2H-tungsten(IV) selenide, manganese interstitial defect by DD-RSH-CAM -> nearest-neighbour distance d$_{NN}$ of Mn (neighbour: Se), charge +2 2.59 Å, nearest-neighbour distance d$_{NN}$ of Mn (neighbour: Se), charge +1 2.60 Å
amorphous phase of In-Ga-Zn-O with 4:1:1 cation stoichiometry, In atom (bonded to 5 O; 3.53 Å from the defect) at an O vacancy holding one H (charge +1; as H on metal; the missing O was bonded to 2 In and 1 Ga; nearest metals In at 2.0 Å, In at 2.2 Å, Ga at 2.9 Å, In at 3.3 Å and In at 3.9 Å) by LAK on r2SCAN geometries (remark: such values missed their lab check, which had only other elements; a learned potential made the glass; includes a lasting rearrangement of the glass) -> ¹¹⁵In nuclear quadrupole coupling constant (C_Q) 251 MHz
gas-phase reaction [ScCl3]2 → 2 ScCl3 by ωB97M-V//PBE0-D3(BJ) (remark: not checked against measurements) -> heat of dissociation at 298 K 196.9 kJ mol⁻¹, ΔG$_{rxn}$ at 298 K and 1 bar 146 kJ mol⁻¹, ΔG$_{rxn}$ at 500 K and 1 bar 109 kJ mol⁻¹, ΔG$_{rxn}$ at 700 K and 1 bar 72 kJ mol⁻¹
amorphous phase of In-Ga-Zn-O with 4:2:3 cation stoichiometry, O atom (bonded to 2 In, 1 Ga and 1 Zn at 1.88 to 2.21 Å), defect-free, quenched sample 4 by r2SCAN with semicore states (remark: such values missed their lab check; a learned potential made the glass) -> nuclear quadrupole coupling constant C_Q of ¹⁷O -1.63 MHz
aluminium [Fm$\bar{3}$m, #225], Ti on Al's site at the 1/2⟨110⟩ edge dislocation, Burgers vector 1/2⟨110⟩, line along ⟨112⟩, glide plane (111), one defect per 9.8 Å of line by PBEsol (remark: the same calculation in r2SCAN missed its lab check; only the best place tried, as it's hardly bound or is repelled) -> defect–dislocation interaction energy, with attraction counted as positive -0.01 eV
•Si≡O3 defect near the interface of SiO$_{2}$ on Si-strained Si$_{0.75}$Ge$_{0.25}$(110), 4.3 Å into the amorphous SiO2 from interface 2 by HISS (remark: one site in one model; shallow levels aren't counted) -> stable charge state q at E$_{F}$ = E$_{V}$ (Si$_{0.75}$Ge$_{0.25}$) 1 e, thermodynamically stable charge state at E$_{F}$ = E$_{CBM}$ in Si$_{0.75}$Ge$_{0.25}$ 0.00 e
thermal atomic layer deposition of Mo on Mo(110) from Mo(CH$_{2}$CHCHCH$_{2}$)$_{3}$ and N$_{2}$O, with Mo(CH$_{2}$CHCHCH$_{2}$)$_{3}$ dosed first, doses: 10 Pa for 2 s then 100 Pa for 10 s, with 5 s purges by a mean-field microkinetic model on RPBE//rev-vdW-DF2 (worse than guessing on published processes) (remark: this model missed its lab check; depends on steps whose barriers are unknown; the precursor already loosens a ligand as it lands; the model has no sink for the precursor's carbon, so any that stays limits growth; no sign that the precursor is stable; saturation is unsure, as dense layers rebuild the surface) -> T$_{max}$ of the ALD window (temperature scan from 50 to 400 °C) 400 °C
a-SiO$_{2}$ (4.1 OH/nm²), reaction O-H* + SiMe3(NHSiMe3) → O-SiMe3* + SiMe3(NH2) (SiMe3(NHSiMe3) = hexamethyldisilazane), 1.45 nm² cell, gas at 10 Pa by transition-state theory on ωB97M-V//r2SCAN+rVV10 (remark: r2SCAN+rVV10 missed its lab check on sticking probabilities; one patch of a glass that a learned potential made; the reference surface relaxed to a lower form; the slab has a lower form) -> log10 of the net rate per site in s⁻¹ at 150 °C, for this reaction in the absence of competing ones 2.2, log10 of the net rate per site in s⁻¹ at 250 °C, for this reaction in the absence of competing ones 1.1, log10 of the net rate per site in s⁻¹ at 350 °C, for this reaction in the absence of competing ones 0.4, log10 of the net rate per site in s⁻¹ at 450 °C, for this reaction in the absence of competing ones -0.1
amorphous phase of In-Ga-Zn-O with 1:1:2 cation stoichiometry, Zn atom (neighbours O at 1.92, 2.12 and 2.13 Å; H at 1.72 Å; nearest metal Zn at 2.97 Å; 1.72 Å from the defect) at an O vacancy holding one H (charge -1; as H on metal; the missing O was bonded to 2 In and 2 Zn; nearest metals In at 1.7 Å, Zn at 1.9 Å, Zn at 2.0 Å, Zn at 2.6 Å and Zn at 3.3 Å) by LAK ΔSCF on r2SCAN geometries (remark: not checked against measurements; a learned potential made the glass; it may ionize in a larger cell; metals trap two of the electrons, and in HSE06 such forms are almost never as stable as charge +1; includes a lasting rearrangement of the glass; without the cell's charged background, about 0.2 eV higher per unit of positive charge) -> Zn 2p core-level shift (CLS) from the mean Zn binding energy in the pristine film -0.14 eV
bare Ru(0001), C atom (bonded to 3 H and C; one of 3 alike) of intact adsorbed tBuCOOH, coverage 0.99 per nm² by r2SCAN ΔSCF on r2SCAN+rVV10 geometries (remark: not checked against measurements; the hole is probably overscreened in this small cell; a charge-transfer final state, so the main line may lie higher) -> core-level C 1s binding-energy shift (relative to C bonded to 3 H and C in gaseous tBuCOOH, after adding the adsorbate-free surface's work function) 0.02 eV, final-state (screening) part of the C 1s shift (relative to C bonded to 3 H and C in gaseous tBuCOOH, after adding the adsorbate-free surface's work function) -0.90 eV
GaAs(110) (clean surface), Si atom (in C3H9Si; bonded to 3 C, and to As of the surface) of the adsorbed product of the step SiMe3(NMe2) → SiMe3* + NMe2*, coverage 0.74 per nm² by r2SCAN ΔSCF on r2SCAN+rVV10 geometries (remark: its lab check passed, but had no case like this; the product may have lower forms) -> Si 2p3/2 binding energy (referenced to the vacuum level of the adsorbate-free surface, calibrated to one measured line) 105.18 eV
the gas-phase dissociative ionization e⁻ + GeCl4(py) → GeCl3(py)⁺ + Cl + 2 e⁻, py: pyridine by r2SCAN-D4//ωB97X-D3(BJ) (remark: not checked against measurements) -> thermodynamic threshold (T = 0 K) 9.14 eV
aqueous-phase [HfF$_{3}$(OH)$_{2}$(H$_{2}$O)]−, octahedral, singlet by B3LYP-D4/C-PCM with no outer waters -> harmonic wavenumber of the highest-frequency mode 3846 1/cm
CsCl-type RuAl(110) / C54 TiSi2(001) junction, listed from the bottom up, matched at 8:5 surface cells, strained by up to 1.1%, each crystal's close-packed rows turned from the last one's by 24°, with a the shortest axis and c the longest by r2SCAN (remark: an idealized interface) -> sum of net atomic Bader charges in the bottom RuAl per unit area -3.1 e/nm², net Bader charge per unit area of the upper TiSi$_{2}$ 3.1 e/nm²
wurtzite-phase Al$_{0.67}$Sc$_{0.33}$N (0001) layer between two grounded N-terminated HfN (111) contacts, 8 cation planes thick, ordered alloy with zigzag chains of the rarer cation, rock-salt HfN strained to fit the film, abrupt single-domain model, at the interface that the polarization points away from by r2SCAN+rVV10 (remark: not checked against measurements; an electrode reconstructed) -> area-normalised count of contacts from film nitrogen to electrode hafnium 7.2 per nm², shortest N(film)–Hf(electrode) distance 2.06 Å, ⟨d⟩ of N(film)–Hf(electrode) contacts 2.06 Å, area-normalised count of contacts from film aluminum to electrode hafnium 14.5 per nm², shortest Al(film)–Hf(electrode) distance 3.29 Å, ⟨d⟩ of Al(film)–Hf(electrode) contacts 3.32 Å
adsorbed CH$_{3}$CHO on Rh(111) by RPBE//rev-vdW-DF2 (remark: the same calculation in rev-vdW-DF2 missed its lab check; some starts fell apart, so it may be short-lived) -> adsorption energy (negative values indicate binding) 0.02 eV, ΔE$_{form}$ with CH$_{4}$, H$_{2}$O and H$_{2}$ gases as the energy reference 2.72 eV
TiO$_{2}$ (anatase, 8 f.u.) with Ti partially replaced by 4 Ga and 4 Sb, lowest arrangement found, stress-free, space group P2/c, the ideal anatase cell's axes a ≤ b by PBEsol (remark: the same calculation in PBEsol on the r2SCAN+rVV10 structure missed its lab check) -> ion-clamped dielectric constant in the a direction 4.20, electronic dielectric constant ε$_{∞}$ along b 4.20, ε$_{∞}$ along c 4.24
zirconium monophosphide [Fm$\bar{3}$m, #225] by r2SCAN+SOC (remark: not checked against measurements) -> squared intraband plasma frequency in energy units, ħ²ω_p² 44.7 eV²
gaseous Sn(SH), name: (sulfanyl)tin by binary-encounter-Bethe (BEB) theory on Hartree-Fock orbitals with an ωB97M-V threshold (remark: not checked against measurements) -> total electron-impact ionization cross section at 50 eV 9.21 Å², total electron-impact ionization cross section at 70 eV 8.87 Å², total electron-impact ionization cross section at 100 eV 7.97 Å², total electron-impact ionization cross section at 200 eV 5.66 Å², total electron-impact ionization cross section at 500 eV 3.06 Å², total electron-impact ionization cross section at 1000 eV 1.79 Å²
reaction MoBr4* → MoBr3* + Br* on hexagonal MoSi2(10-11) by non-spin-polarized r2SCAN+rVV10//rev-vdW-DF2 (remark: the same calculation in rev-vdW-DF2 missed its lab check; these minima needn't be the lowest) -> ΔE‡_fwd relative to the local minimum adjoining the TS on the reactant side 0.147 eV, transition-state energy relative to the local minimum just after it on the reaction path -0.019 eV
gas-phase reaction B(NiPr2)3 → BH(NiPr2)2 + iPrN=CMe2 by ωB97M(2)//PBE0-D3(BJ) (remark: not checked against measurements) -> ΔH‡ (298 K), one step 256.2 kJ mol⁻¹
w-GaN:In with In at 8.33% of cation sites, (0001) film at -1% biaxial strain, one quasi-random Ga44In4N48 cell by r2SCAN+rVV10 -> mean Ga charge state from Bader partitioning, positive for electron loss 1.67 e, mean In charge state from Bader partitioning, positive for electron loss 1.58 e, mean N charge state from Bader partitioning, positive for electron loss -1.66 e
InP(110) surface carrying 12.2 adsorbed hydrogen atoms per nm², with no adsorbates beforehand, 1.47 nm² cell by r2SCAN+rVV10 (remark: a rebuilt layer, which a real surface needn't reach) -> average Bader charge before modification on lifted surface In bonded to 2 added H 0.87 e, post-modification mean Bader charge, lifted surface In bonded to 2 added H 1.05 e, average length of the intact In–P back bonds before surface modification (lifted surface In bonded to 2 added H) 2.509 Å, average length of the intact In–P back bonds after surface modification (lifted surface In bonded to 2 added H) 2.638 Å
the gas-phase dissociative ionization e⁻ + TaCl4(NSi2H6) → TaCl3(NSi2H6)⁺ + Cl + 2 e⁻ by B2GP-PLYP-D3(BJ)//ωB97X-D3(BJ) (remark: not checked against measurements) -> thermodynamic threshold (T = 0 K) 10.26 eV